Computed values

Task: estimate the DD-PBE0 on HSE06 geometries result for the Sn$_{Ga}$-V$_{Ga}$ associate in GaN (gallium nitride) (charge +1, spin 3/2, about Cs symmetry, nucleus: Ga with 4 N at 1.92 to 1.95 Å, 3.91 Å from the atom with the most spin, mean of 2 alike) (remark: the ground state is unsure).
Answer: C$_Q$(⁶⁹Ga) -14.1 MHz and N↑ − N↓ in the atom's Voronoi cell -0.004 electrons